According to RPBE//rev-vdW-DF2, the elementary step BH2Cl* + * → BH2* + Cl* on Mo(321) has a forward activation barrier from the adsorbed reactant of 0.05 eV and an E_TS relative to the gas-phase reactant of -1.95 eV.

According to HSE06, an iron-on-aluminum substitution in alpha-aluminum(III) oxide (charge +2, spin 3/2, about C3 symmetry, nucleus: Al with 6 O at 1.82 to 2.03 Å, 2.84 Å from the atom with the most spin, mean of 3 alike) has an aluminum-27 nuclear quadrupole coupling eQV_zz/h of -2.98 MHz, a quadrupole asymmetry parameter of 0.38, a N↑ − N↓ in the atom's Voronoi cell of 0.003 electrons, an integrated s spin density inside the atomic PAW sphere of 0.001 electrons and a p-projected spin magnetization within the atom's PAW sphere of 0.002 electrons.

According to HSE06, lanthanum- and yttrium-doped Pca2_1 Hf0.5Zr0.5O2 with the two dopants on 3.12% and 3.12% of the cation sites respectively and 1.56% of the O sites vacant for charge compensation (cell and ions relaxed to zero stress, single Hf15Zr15LaYO63 SQS cell) (remark: not checked against measurements) has a theoretical band gap (counting any defect levels) of 4.98 eV.

According to r2SCAN, a free-standing 1.9 nm thick (110) film of RuAl in Pm-3m (9 atomic layers) (remark: magnetic here, unlike the bulk, perhaps spuriously) has a relaxed interlayer spacing d_1,2 (layers numbered from the top) of 2.092 Å, a relaxed interlayer spacing d_2,3 (layers numbered from the top) of 2.100 Å and a relaxed interlayer spacing d_3,4 (layers numbered from the top) of 2.109 Å.

At the HSE06 level, fluorine on oxygen's site in a stack of monoclinic HfO2(010) sandwiched between W(110) electrodes (in m-HfO2, 9.7 Å from the outermost atomic plane of the electrode at interface 1, coordinated by 3 Hf, 9.4×10¹³ cm⁻²) (remark: one site in one model; not checked against measurements) shows an E^f at E_F of the metal electrode, vs. F2 and O2 molecules of 0.29 eV.

According to r²SCAN+rVV10, Cu 2-mer on clean Si(100) reconstructed p(2×2) with buckled dimers (most favorable stacked or standing-up configuration) (remark: may include a change of the surface itself; an atom lies within the surface) has a r_min(Cu-Cu) within the cluster of 2.55 Å, a shortest distance to a surface Si atom of 2.35 Å, a net Bader charge of the cluster of 0.07 e, a cluster net spin magnetic moment from Hirshfeld analysis of 0.0 Bohr magnetons and a cluster–support adhesion energy, E_adh (gas-phase cluster fixed in the adsorbed geometry as reference, positive for binding) of 4.90 eV.

At the r²SCAN ΔSCF level, a Zn atom (neighbours O at 1.94, 2.02, 2.03, 2.15 and 2.31 Å; nearest metal In at 2.94 Å; 2.32 Å from the defect) at interstitial H (charge +1; as a hydroxyl; nearest metals Zn at 2.3 Å, In at 2.4 Å, Ga at 2.5 Å, Zn at 2.7 Å and In at 3.0 Å) in amorphous In-Ga-Zn oxide (In:Ga:Zn = 4:2:3) (remark: not checked against measurements; a learned potential made the glass; includes a lasting rearrangement of the glass; without the cell's charged background, about 0.2 eV higher per unit of positive charge) shows a Zn 2p core-level shift (CLS) from the mean Zn binding energy in the pristine film of 0.42 eV.

According to r2SCAN, a Ga atom (bonded to 4 O at 1.82 to 2.01 Å) in a-InGaZnO (In:Ga:Zn = 3:2:1) (no defects, quench #1) (remark: such values missed their lab check; a learned potential made the glass; the sign means little, as η is near 1) has a ⁷¹Ga quadrupolar coupling constant C_Q of 23.2 MHz and a η (EFG) of 0.97.

At the HSE06 + one-dimensional multiphonon theory level, Al on Si's site in Si2N2O in Cmc21 (net spin 1 μB at charge 0 and 0 μB at charge -1) (remark: from an extrapolated curve; near or past the s-wave limit, so it only shows fast capture; such values missed their lab check badly, and real capture can be far faster) shows a direct multiphonon-emission cross section for valence-band hole capture at room temperature, q = -1 of 4.7e-12 cm², a direct multiphonon-emission cross section for valence-band hole capture at 150 K, q = -1 of 9.4e-12 cm², a direct multiphonon-emission cross section for valence-band hole capture at 450 K, q = -1 of 3e-12 cm², a hole trapping coefficient at room temperature via direct multiphonon emission, trap charge state -1 prior to capture of 3.6e-05 cm³/s and an E_a of the hole-capture cross-section σ_p(T) around 300 K (initial charge state q = -1) of -0.03 eV.

At the LAK on r²SCAN geometries level, an O atom (bonded to 2 In and 1 Ga at 1.88 to 2.12 Å) in reduced-density amorphous InGaZnO4 (ρ = 4.75 g cm⁻³) (no defects, quench #4) (remark: such values missed their lab check; a learned potential made the glass) shows a ¹⁷O quadrupolar coupling constant C_Q of 4.60 MHz.

According to BEEF-vdW on rescaled rev-vdW-DF2 geometries, the Ti_Si defect 3.1 Å beneath the Ni-terminated (100) surface of δ-Ni2Si (shortest axis b, longest axis c) (remark: the same calculation in rev-vdW-DF2 missed its lab check on pure metals; the clean slab may be magnetic) has an E_sub (Ti replacing Si, solid Ti and Si as references) of 0.62 eV.

According to r2SCAN, Zr5Al4 in P63/mcm (r2SCAN structure) has a ⟨v_F⟩ of 3.17 ×10⁵ m/s.

At the r²SCAN+rVV10//rev-vdW-DF2 level, C2H4 adsorbed on Si-terminated MnP-type RhSi(011) (axes b < a < c) (remark: the same calculation in rev-vdW-DF2 missed its lab check) shows a surface binding energy of the adsorbate, E_b (negative if bound) of -1.18 eV and a ΔE_f [CH4(g)/H2(g) reference] of 1.43 eV.

At the ωB97M-V//r²SCAN+rVV10 with a CCSD(T) cluster correction level, the ligand transfer F* + Al(CH3)3 → CH3* + AlF(CH3)2, which hands CH3 to a top Si atom (originally bonded to 3 O and 1 F) on α-cristobalite SiO2(101) slab with a surface concentration of 4.9 F atoms per nm² (periodic surface cell, 1.63 nm² in area) (remark: not checked against measurements) shows an E_ads before reaction (negative = bound) of -0.46 eV, an overall reaction energy, separated reactants to separated products of -0.74 eV, an energy of reaction from the isolated reactants to the adsorbed products, without desorption of -1.40 eV and a ΔE_des of the gaseous product of 0.66 eV.

According to LAK + Landauer transport, the fcc Rh(111) / 4 atomic planes of CsCl-type RuAl(110) / fcc Rh(111) junction (aligned leads, parallel close-packed directions, layers given bottom to top with 10, 5 and 10 surface cells, strained no more than 3.2%) (remark: the same calculation in r2SCAN missed its lab check on sharp joins of pure metals; an idealized interface) has an areal resistance of 1.96 fΩ m², a mean reflection coefficient for electrons of 81.4 % and a Landauer conductance per unit area of 0.4161 ×10¹⁵ S/m².

According to harmonic transition-state theory on RPBE//rev-vdW-DF2, the elementary step Al(Me-amd)(C2H5)* → Al(C2H5)* + Me-amd* on the Al/Rh-terminated RhAl (110) facet (Me-amd: N,N'-dimethylacetamidinate) has a log10 of the forward rate coefficient in s⁻¹ at 200 °C of 6.8, a log10 of the forward rate coefficient in s⁻¹ at 300 °C of 7.8, a log10 of the forward rate coefficient in s⁻¹ at 400 °C of 8.5 and a log10 k_b (s⁻¹ per site, unit coverages) at 300 °C of 8.7.

According to PBEsol on r²SCAN+rVV10 geometries, a free-standing (-111) film of 6 cation layers cut from monoclinic (P21/c) ZrO2 (bare, doped with 1 Si for Zr per 44 Å² cell, dopants in the second cation layer) (remark: not checked against measurements) has an E_sol (α-cristobalite in, m-ZrO2 out) of 1.880 eV per Si and an E_vac offset change vs. undoped film (dopant-side face − far face) of -0.13 eV.

At the r²SCAN+rVV10 level, an unsupported 8-cation-layer HfO2 (011) slab cleaved from the monoclinic P21/c phase (37 Å² surface cell, 1 × (one O swapped for 2 F) on each of the top and bottom faces) (remark: not checked against measurements; the k-mesh can miss a band edge) shows an average bulk-based EA of the two surfaces of 3.75 eV.

According to transition-state theory on r²SCAN+rVV10, the reaction [C2H5S]* + Ru(EtCp)2 → EtCp* + [C2H5S]Ru(EtCp) (Ru(EtCp)2 = bis(ethylcyclopentadienyl)ruthenium) at a full inhibitor layer of ethanethiol (bound by EtSH → C2H5S* + ½ H2; 6.3 per nm²), less one molecule per cell, on clean Ru(0001) surface (10 Pa gas pressure, 1.57 nm² cell) (remark: not checked against measurements; from a constrained structure, not a true saddle; with estimated vibrations) has a lg(A/s⁻¹) for the forward reaction of the adsorbed reactant, T = 250 °C of 12.8 and a log10 of the rate constant from the adsorbed state in s⁻¹ at 250 °C of -35.5.

According to HSE06 on r²SCAN geometries, an In atom (neighbours O at 2.10, 2.12, 2.13 and 2.20 Å; nearest metal Ga at 3.13 Å; 2.39 Å from the defect) at an O vacancy (charge +1; the missing O was bonded to 2 In and 1 Ga; nearest metals Ga at 2.0 Å, In at 2.3 Å, In at 2.4 Å, Ga at 2.9 Å and In at 3.5 Å) in amorphous In-Ga mixed oxide with a molar In-to-Ga ratio of 3:1 (remark: not checked against measurements; a learned potential made the glass; it may ionize in a larger cell; this method's Ga and In couplings were 30 to 70% too small in two measured radicals; the isotropic part lacks core polarization; this form is never the stable one in HSE06) has an isotropic hyperfine constant A_iso of ¹¹⁵In of 536 MHz, a smallest-magnitude eigenvalue of the In-115 hyperfine matrix of 524 MHz, a ¹¹⁵In hyperfine coupling tensor principal component (intermediate in magnitude) of 526 MHz and a ¹¹⁵In hyperfine interaction along the principal axis of strongest coupling of 557 MHz.

At the LDA level, a 3-layer stack of MoSi2N4 in AbBcBbA BcCaCcB CaAbAaC stacking (anion positions in capital letters, lowest atomic plane first) (remark: not checked against measurements; the LDA lacks long-range dispersion) shows an interlayer binding energy per van der Waals gap of 9.09 meV Å⁻².

At the r2SCAN level, an O atom (bonded to 1 In, 1 Ga and 2 Zn; 3.17 Å from the defect) at interstitial H (charge +1; as a hydroxyl; nearest metals Zn at 2.2 Å, Ga at 2.5 Å, In at 2.7 Å, In at 2.7 Å and In at 2.7 Å) in a-InGaZnO (In:Ga:Zn = 5:1:3) (remark: such values missed their lab check; a learned potential made the glass; the structure isn't a minimum in HSE06) shows a ¹⁷O quadrupolar coupling constant C_Q of 3.11 MHz and a η (EFG) of 0.56.

At the RPBE on rescaled r²SCAN geometries level, brittle cleavage along a (111) sheet of Pt solutes occupying Al lattice sites in Al (aluminium) in #225 (Γ_Pt = 3.63 nm⁻² (1 per 4 primitive 2D cells), cell charge q = 0, cleaved between atomic planes spaced by 2.30 Å) (remark: the same calculation in r2SCAN missed its lab check) shows a segregation energy per Pt atom from the bulk to the relaxed fracture surface (negative for an embrittler) of -0.02 eV and a relative change in relaxed work of separation with respect to the pure crystal of -0.7 %.

According to ωB97M-V/SMD//B3LYP-D4, the first intermediate in the cleavage of the Si–O bond of the SiO2 cluster model Si(OSiH3)2F-OSiH3 by NH3 in aqueous solution (3 further explicit waters, etchant at 1 mol/L, associative path; at this point: adduct) has a Wiberg bond index (WBI) for the Si-O bond to the departing group of 0.70, a partial charge on the central Si from IAO population analysis of 1.89 e, an IAO atomic charge on the departing O atom of -1.02 e and a Wiberg bond order (WBO) of the new silicon–nitrogen bond of 0.46.

According to HSE06, a hydrogen interstitial defect in hexagonal gallium mononitride (charge 0, spin 1/2, about C3v symmetry, nucleus: H with 3 Ga at 2.05 Å and 3 N at 2.14 Å, part of the defect and with the most spin) (remark: this charge is never the stable one) has a weakest principal component of the ¹H hyperfine interaction of 1179 MHz, an intermediate-magnitude principal value of the ¹H hyperfine tensor of 1179 MHz and a ¹H principal hyperfine coupling constant (largest in magnitude) of 1181 MHz.

At the r2SCAN level, an O atom (bonded to 1 In, 1 Ga and 1 Zn; 3.71 Å from the defect) at an O vacancy (charge 0; the missing O was bonded to 3 In; nearest metals In at 1.8 Å, In at 1.9 Å, In at 2.5 Å, In at 3.2 Å and Zn at 3.5 Å) in a-InGaZnO (In:Ga:Zn = 2:1:2) (remark: not checked against measurements; a learned potential made the glass; with the core hole its sign may differ) shows a ΔE_B(O 1s, initial state) with respect to the pristine-film O average of 0.38 eV and an O 1s BE shift (initial state only, same atom, defective minus pristine) of -0.02 eV.

According to ωB97X-D3(BJ), gaseous BH(OH) (name: hydrido(hydroxo)boron) has a centre-to-ligand B–H distance of 1.202 Å, a B–O distance of 1.339 Å and a H–B–O valence angle of 121 deg.

At the PBEsol on r²SCAN+rVV10 geometries level, FE KNbO3 (tetragonal, P4mm, (001) orientation) between the Rh-terminated faces of two RhAl(001) electrodes shorted together (17 cation planes with NbO2 outermost, RhAl (structure type CsCl) strained to the film's in-plane cell, sharp-interface monodomain model) (remark: the same calculation in HSE06 missed its lab check; the electrode is strained by up to 5.6%; sensitive to the k-mesh; carriers spilled into the film in r2SCAN+rVV10, so barriers and fields reflect a pinned band edge, not the interface) shows a Φ_n (P pointing away from the interface) of -0.13 eV, an electron barrier height for polarization directed toward the interface of -0.47 eV, a φ_Bp at the interface where P points from the electrode into the film of 1.68 eV and a hole Schottky barrier height with polarization pointing toward the interface of 2.02 eV.

According to r²SCAN+rVV10, the reaction HBr(g) → HBr(surface, split or whole) on initially clean Ge(100)-p(2×2) with buckled dimers after adsorption of 1.6 HBr molecules per nm² (periodic surface cell, 1.28 nm² in area) (remark: this method missed its lab check on metals) has a mean energy change of the reaction on going from zero to this coverage of -2.16 eV and a mean reaction energy between 0.8 nm⁻² and this coverage of -2.17 eV.

According to HSE06-D3//r²SCAN+rVV10, SiMe3Cl adsorbed on bare InP(110) (coverage 0.68 per nm², intact) (remark: the same calculation in r2SCAN+rVV10 missed its lab check) has an adsorption energy, negative when adsorption is favourable of -0.83 eV.

According to r²SCAN+rVV10, V on Ni(100) in pseudomorphic registry has a biaxial misfit strain relative to the film's own bcc (100) plane (tensile positive) of -17.6 % and a biaxial misfit strain relative to fcc (100) at equal atomic volume (tensile positive) of -7.5 %.

At the ωB97M-V/SMD//B3LYP-D4 level, the transition state in the aqueous oxidation of the Ge-Ge bond of GeH(GeH3)2-GeH3 (a cluster model of germanium) by peracetic acid (3 further explicit waters, etchant at 1 mol/L, one-step oxidation; at this point: 2 Ge-O bonds form, Ge-Ge breaks and O-O breaks) (remark: probably too high, as this functional overestimates saddles with a long O-O bond) shows a Wiberg bond index of the Ge–Ge bond to the leaving group of 0.72, a partial charge on the central Ge from IAO population analysis of 0.12 e, an IAO atomic charge on the departing Ge atom of 0.37 e and a bond order (Wiberg) of the nascent Ge–O bond of 0.21.